Computed values

Au₇Cs₄Sn₂ in R3̄m, #166, DFT-r2SCAN optimised crystal structure | r2SCAN + Boltzmann transport with a constant mean free path (remark: not checked against measurements) | three-axis average of the transverse orbital MR at a field-mean free path product of 100 T nm 1.4 % | three-axis average of the transverse orbital MR at a field-mean free path product of 1000 T nm 37 % | orbital magnetoresistance with field parallel to current (average of three axes, B times mean free path = 100 T nm) 1.0 % | orbital magnetoresistance with field parallel to current (average of three axes, B times mean free path = 1000 T nm) 31 %
CRu₃Zr in Pm3̄m, #221, DFT-r2SCAN optimised crystal structure | r2SCAN + Boltzmann transport with a constant mean free path (remark: not checked against measurements) | three-axis average of the transverse orbital MR at a field-mean free path product of 100 T nm 0.37 % | three-axis average of the transverse orbital MR at a field-mean free path product of 1000 T nm 24 % | orbital magnetoresistance with field parallel to current (average of three axes, B times mean free path = 100 T nm) 0.027 % | orbital magnetoresistance with field parallel to current (average of three axes, B times mean free path = 1000 T nm) 0.87 %
HfMoP in P6̄2m, #189, DFT-r2SCAN optimised crystal structure | r2SCAN + Boltzmann transport with a constant mean free path (remark: not checked against measurements) | three-axis average of the transverse orbital MR at a field-mean free path product of 100 T nm 3.1 % | three-axis average of the transverse orbital MR at a field-mean free path product of 1000 T nm 72 % | orbital magnetoresistance with field parallel to current (average of three axes, B times mean free path = 100 T nm) 1.9 % | orbital magnetoresistance with field parallel to current (average of three axes, B times mean free path = 1000 T nm) 35 %
AlGeSc in Cmcm, #63, crystal structure from r2SCAN, cell edges a, c, b in order of increasing length | r2SCAN + spin-orbit coupling + Boltzmann transport with a constant mean free path (remark: not checked against measurements) | three-axis average of the transverse orbital MR at a field-mean free path product of 100 T nm 1.4 % | three-axis average of the transverse orbital MR at a field-mean free path product of 1000 T nm 38 % | orbital magnetoresistance with field parallel to current (average of three axes, B times mean free path = 100 T nm) 0.50 % | orbital magnetoresistance with field parallel to current (average of three axes, B times mean free path = 1000 T nm) 14 %
Mg₃Ni₂Ti in Fd3̄m, #227, DFT-r2SCAN optimised crystal structure | LAK + Boltzmann transport with a constant mean free path (remark: not checked against measurements) | three-axis average of the transverse orbital MR at a field-mean free path product of 100 T nm 1.5 % | three-axis average of the transverse orbital MR at a field-mean free path product of 1000 T nm 42 % | orbital magnetoresistance with field parallel to current (average of three axes, B times mean free path = 100 T nm) 0.65 % | orbital magnetoresistance with field parallel to current (average of three axes, B times mean free path = 1000 T nm) 18 %
Heusler InLuPd₂, DFT-r2SCAN optimised crystal structure | PBEsol + Boltzmann transport with a constant mean free path (remark: not checked against measurements) | three-axis average of the transverse orbital MR at a field-mean free path product of 100 T nm 1.1 % | three-axis average of the transverse orbital MR at a field-mean free path product of 1000 T nm 32 % | orbital magnetoresistance with field parallel to current (average of three axes, B times mean free path = 100 T nm) 0.40 % | orbital magnetoresistance with field parallel to current (average of three axes, B times mean free path = 1000 T nm) 10 %
Al₈Cu₄Lu in I4/mmm, #139, DFT-r2SCAN optimised crystal structure | LAK + Boltzmann transport with a constant mean free path (remark: not checked against measurements) | three-axis average of the transverse orbital MR at a field-mean free path product of 100 T nm 3.7 % | three-axis average of the transverse orbital MR at a field-mean free path product of 1000 T nm 85 % | orbital magnetoresistance with field parallel to current (average of three axes, B times mean free path = 100 T nm) 1.9 % | orbital magnetoresistance with field parallel to current (average of three axes, B times mean free path = 1000 T nm) 26 %
Hf₂Si (dihafnium silicide) in I4/mcm, #140, DFT-r2SCAN optimised crystal structure | r2SCAN + spin-orbit coupling + Boltzmann transport with a constant mean free path (remark: not checked against measurements) | three-axis average of the transverse orbital MR at a field-mean free path product of 100 T nm 2.2 % | three-axis average of the transverse orbital MR at a field-mean free path product of 1000 T nm 63 % | orbital magnetoresistance with field parallel to current (average of three axes, B times mean free path = 100 T nm) 0.83 % | orbital magnetoresistance with field parallel to current (average of three axes, B times mean free path = 1000 T nm) 15 %
CuBe2 in Fd-3m, r2SCAN structure | HSE06 + Boltzmann transport with a constant mean free path (remark: not checked against measurements) | three-axis average of the transverse orbital MR at a field-mean free path product of 100 T nm 1.4 % | three-axis average of the transverse orbital MR at a field-mean free path product of 1000 T nm 39 % | orbital magnetoresistance with field parallel to current (average of three axes, B times mean free path = 100 T nm) 0.65 % | orbital magnetoresistance with field parallel to current (average of three axes, B times mean free path = 1000 T nm) 11 %
CaGe₂Ir₂ in I4/mmm, #139, DFT-r2SCAN optimised crystal structure | r2SCAN + spin-orbit coupling + Boltzmann transport with a constant mean free path (remark: not checked against measurements) | three-axis average of the transverse orbital MR at a field-mean free path product of 100 T nm 0.39 % | three-axis average of the transverse orbital MR at a field-mean free path product of 1000 T nm 16 % | orbital magnetoresistance with field parallel to current (average of three axes, B times mean free path = 100 T nm) 0.14 % | orbital magnetoresistance with field parallel to current (average of three axes, B times mean free path = 1000 T nm) 7.3 %
InPPd₅ in P4/mmm, #123, DFT-r2SCAN optimised crystal structure | r2SCAN + Boltzmann transport with a constant mean free path (remark: not checked against measurements) | three-axis average of the transverse orbital MR at a field-mean free path product of 100 T nm 1.0 % | three-axis average of the transverse orbital MR at a field-mean free path product of 1000 T nm 40 % | orbital magnetoresistance with field parallel to current (average of three axes, B times mean free path = 100 T nm) 0.23 % | orbital magnetoresistance with field parallel to current (average of three axes, B times mean free path = 1000 T nm) 9.3 %
CoNb₄P in P4/mcc, #124, DFT-r2SCAN optimised crystal structure | PBEsol + Boltzmann transport with a constant mean free path (remark: not checked against measurements) | three-axis average of the transverse orbital MR at a field-mean free path product of 100 T nm 4.6 % | three-axis average of the transverse orbital MR at a field-mean free path product of 1000 T nm 100 % | orbital magnetoresistance with field parallel to current (average of three axes, B times mean free path = 100 T nm) 2.2 % | orbital magnetoresistance with field parallel to current (average of three axes, B times mean free path = 1000 T nm) 26 %
δ-zirconium(II) hydride in Fm3̄m, #225, DFT-r2SCAN optimised crystal structure | LAK + Boltzmann transport with a constant mean free path (remark: not checked against measurements; the lattice has imaginary phonons at 295 K in one or more functionals) | three-axis average of the transverse orbital MR at a field-mean free path product of 100 T nm 0.51 % | three-axis average of the transverse orbital MR at a field-mean free path product of 1000 T nm 28 % | orbital magnetoresistance with field parallel to current (average of three axes, B times mean free path = 100 T nm) 0.36 % | orbital magnetoresistance with field parallel to current (average of three axes, B times mean free path = 1000 T nm) 13 %
B₂CoMo₂ in Immm, #71, relaxed using the r2SCAN functional, a the shortest axis and c the longest | r2SCAN + Boltzmann transport with a constant mean free path (remark: not checked against measurements) | three-axis average of the transverse orbital MR at a field-mean free path product of 100 T nm 1.5 % | three-axis average of the transverse orbital MR at a field-mean free path product of 1000 T nm 37 % | orbital magnetoresistance with field parallel to current (average of three axes, B times mean free path = 100 T nm) 0.63 % | orbital magnetoresistance with field parallel to current (average of three axes, B times mean free path = 1000 T nm) 17 %
CaPtIn in Pnma, r2SCAN structure, axes b < a < c | LAK + Boltzmann transport with a constant mean free path (remark: not checked against measurements) | three-axis average of the transverse orbital MR at a field-mean free path product of 100 T nm 3.1 % | three-axis average of the transverse orbital MR at a field-mean free path product of 1000 T nm 59 % | orbital magnetoresistance with field parallel to current (average of three axes, B times mean free path = 100 T nm) 1.5 % | orbital magnetoresistance with field parallel to current (average of three axes, B times mean free path = 1000 T nm) 24 %
Au₃Rb₂Tl in Pmma, #51, relaxed using the r2SCAN functional, a the shortest axis and c the longest | HSE06 + Boltzmann transport with a constant mean free path (remark: not checked against measurements) | three-axis average of the transverse orbital MR at a field-mean free path product of 100 T nm 3.2 % | three-axis average of the transverse orbital MR at a field-mean free path product of 1000 T nm 150 % | orbital magnetoresistance with field parallel to current (average of three axes, B times mean free path = 100 T nm) 0.92 % | orbital magnetoresistance with field parallel to current (average of three axes, B times mean free path = 1000 T nm) 13 %
CdI2-type palladium ditelluride, DFT-r2SCAN optimised crystal structure | LAK + Boltzmann transport with a constant mean free path (remark: not checked against measurements; without dispersion, so weakly bound layers or chains may lie too far apart) | three-axis average of the transverse orbital MR at a field-mean free path product of 100 T nm 2.1 % | three-axis average of the transverse orbital MR at a field-mean free path product of 1000 T nm 57 % | orbital magnetoresistance with field parallel to current (average of three axes, B times mean free path = 100 T nm) 1.6 % | orbital magnetoresistance with field parallel to current (average of three axes, B times mean free path = 1000 T nm) 42 %
AlPd in P2₁3, #198, DFT-r2SCAN optimised crystal structure | r2SCAN + spin-orbit coupling + Boltzmann transport with a constant mean free path (remark: not checked against measurements) | three-axis average of the transverse orbital MR at a field-mean free path product of 100 T nm 2.3 % | three-axis average of the transverse orbital MR at a field-mean free path product of 1000 T nm 72 % | orbital magnetoresistance with field parallel to current (average of three axes, B times mean free path = 100 T nm) 0.59 % | orbital magnetoresistance with field parallel to current (average of three axes, B times mean free path = 1000 T nm) 10 %
NiPW in P6̄2m, #189, DFT-r2SCAN optimised crystal structure | PBEsol + Boltzmann transport with a constant mean free path (remark: not checked against measurements) | three-axis average of the transverse orbital MR at a field-mean free path product of 100 T nm 0.89 % | three-axis average of the transverse orbital MR at a field-mean free path product of 1000 T nm 27 % | orbital magnetoresistance with field parallel to current (average of three axes, B times mean free path = 100 T nm) 0.27 % | orbital magnetoresistance with field parallel to current (average of three axes, B times mean free path = 1000 T nm) 6.1 %
L12 LaTl₃ in Pm3̄m, #221, DFT-r2SCAN optimised crystal structure | HSE06 + Boltzmann transport with a constant mean free path (remark: not checked against measurements) | three-axis average of the transverse orbital MR at a field-mean free path product of 100 T nm 3.8 % | three-axis average of the transverse orbital MR at a field-mean free path product of 1000 T nm 60 % | orbital magnetoresistance with field parallel to current (average of three axes, B times mean free path = 100 T nm) 2.2 % | orbital magnetoresistance with field parallel to current (average of three axes, B times mean free path = 1000 T nm) 32 %
Hf3Au2Al in Fd-3m, r2SCAN structure | PBEsol + Boltzmann transport with a constant mean free path (remark: not checked against measurements) | three-axis average of the transverse orbital MR at a field-mean free path product of 100 T nm 6.3 % | three-axis average of the transverse orbital MR at a field-mean free path product of 1000 T nm 120 % | orbital magnetoresistance with field parallel to current (average of three axes, B times mean free path = 100 T nm) 3.2 % | orbital magnetoresistance with field parallel to current (average of three axes, B times mean free path = 1000 T nm) 32 %
Be₂Nb₃ in P4/mbm, #127, DFT-r2SCAN optimised crystal structure | PBEsol + Boltzmann transport with a constant mean free path (remark: not checked against measurements) | three-axis average of the transverse orbital MR at a field-mean free path product of 100 T nm 2.1 % | three-axis average of the transverse orbital MR at a field-mean free path product of 1000 T nm 45 % | orbital magnetoresistance with field parallel to current (average of three axes, B times mean free path = 100 T nm) 0.67 % | orbital magnetoresistance with field parallel to current (average of three axes, B times mean free path = 1000 T nm) 12 %
ThCr2Si2-type As₂BaRh₂ in I4/mmm, #139, DFT-r2SCAN optimised crystal structure | PBEsol + Boltzmann transport with a constant mean free path (remark: not checked against measurements) | three-axis average of the transverse orbital MR at a field-mean free path product of 100 T nm 0.92 % | three-axis average of the transverse orbital MR at a field-mean free path product of 1000 T nm 31 % | orbital magnetoresistance with field parallel to current (average of three axes, B times mean free path = 100 T nm) 0.37 % | orbital magnetoresistance with field parallel to current (average of three axes, B times mean free path = 1000 T nm) 13 %
Ti2Ni-type Hf₂Rh, DFT-r2SCAN optimised crystal structure | PBEsol + Boltzmann transport with a constant mean free path (remark: not checked against measurements) | three-axis average of the transverse orbital MR at a field-mean free path product of 100 T nm 3.0 % | three-axis average of the transverse orbital MR at a field-mean free path product of 1000 T nm 52 % | orbital magnetoresistance with field parallel to current (average of three axes, B times mean free path = 100 T nm) 0.89 % | orbital magnetoresistance with field parallel to current (average of three axes, B times mean free path = 1000 T nm) 11 %
CaCu5-type Cu₅Y, DFT-r2SCAN optimised crystal structure | LAK + Boltzmann transport with a constant mean free path (remark: not checked against measurements) | three-axis average of the transverse orbital MR at a field-mean free path product of 100 T nm 3.1 % | three-axis average of the transverse orbital MR at a field-mean free path product of 1000 T nm 55 % | orbital magnetoresistance with field parallel to current (average of three axes, B times mean free path = 100 T nm) 1.4 % | orbital magnetoresistance with field parallel to current (average of three axes, B times mean free path = 1000 T nm) 20 %
LiPtGa2 in Fm-3m, r2SCAN structure | PBEsol + Boltzmann transport with a constant mean free path (remark: not checked against measurements) | three-axis average of the transverse orbital MR at a field-mean free path product of 100 T nm 0.97 % | three-axis average of the transverse orbital MR at a field-mean free path product of 1000 T nm 23 % | orbital magnetoresistance with field parallel to current (average of three axes, B times mean free path = 100 T nm) 1.1 % | orbital magnetoresistance with field parallel to current (average of three axes, B times mean free path = 1000 T nm) 22 %
Ag₂InMg in Fm3̄m, #225, DFT-r2SCAN optimised crystal structure | HSE06 + Boltzmann transport with a constant mean free path (remark: not checked against measurements; the lattice has imaginary phonons at 295 K in one or more functionals) | three-axis average of the transverse orbital MR at a field-mean free path product of 100 T nm 1.1 % | three-axis average of the transverse orbital MR at a field-mean free path product of 1000 T nm 26 % | orbital magnetoresistance with field parallel to current (average of three axes, B times mean free path = 100 T nm) 0.55 % | orbital magnetoresistance with field parallel to current (average of three axes, B times mean free path = 1000 T nm) 17 %
cherepanovite (rhodium monoarsenide), crystal structure from r2SCAN, cell edges b, a, c in order of increasing length | r2SCAN + Boltzmann transport with a constant mean free path (remark: not checked against measurements) | three-axis average of the transverse orbital MR at a field-mean free path product of 100 T nm 1.7 % | three-axis average of the transverse orbital MR at a field-mean free path product of 1000 T nm 48 % | orbital magnetoresistance with field parallel to current (average of three axes, B times mean free path = 100 T nm) 0.82 % | orbital magnetoresistance with field parallel to current (average of three axes, B times mean free path = 1000 T nm) 19 %
AsNbSi in P4/nmm, #129, DFT-r2SCAN optimised crystal structure | HSE06 + Boltzmann transport with a constant mean free path (remark: not checked against measurements) | three-axis average of the transverse orbital MR at a field-mean free path product of 100 T nm 6.5 % | three-axis average of the transverse orbital MR at a field-mean free path product of 1000 T nm 180 % | orbital magnetoresistance with field parallel to current (average of three axes, B times mean free path = 100 T nm) 2.6 % | orbital magnetoresistance with field parallel to current (average of three axes, B times mean free path = 1000 T nm) 28 %
NbRh in Pmma, #51, r2SCAN-relaxed structure, b < c < a | LAK + Boltzmann transport with a constant mean free path (remark: not checked against measurements) | three-axis average of the transverse orbital MR at a field-mean free path product of 100 T nm 2.2 % | three-axis average of the transverse orbital MR at a field-mean free path product of 1000 T nm 45 % | orbital magnetoresistance with field parallel to current (average of three axes, B times mean free path = 100 T nm) 0.57 % | orbital magnetoresistance with field parallel to current (average of three axes, B times mean free path = 1000 T nm) 9.3 %
NiCo2S4 in Fd-3m, r2SCAN structure | HSE06 + Boltzmann transport with a constant mean free path (remark: not checked against measurements) | three-axis average of the transverse orbital MR at a field-mean free path product of 100 T nm 1.9 % | three-axis average of the transverse orbital MR at a field-mean free path product of 1000 T nm 39 % | orbital magnetoresistance with field parallel to current (average of three axes, B times mean free path = 100 T nm) 0.86 % | orbital magnetoresistance with field parallel to current (average of three axes, B times mean free path = 1000 T nm) 15 %
VCoB3 in Cmcm, r2SCAN structure, axes c < a < b | HSE06 + Boltzmann transport with a constant mean free path (remark: not checked against measurements) | three-axis average of the transverse orbital MR at a field-mean free path product of 100 T nm 0.81 % | three-axis average of the transverse orbital MR at a field-mean free path product of 1000 T nm 29 % | orbital magnetoresistance with field parallel to current (average of three axes, B times mean free path = 100 T nm) 0.37 % | orbital magnetoresistance with field parallel to current (average of three axes, B times mean free path = 1000 T nm) 11 %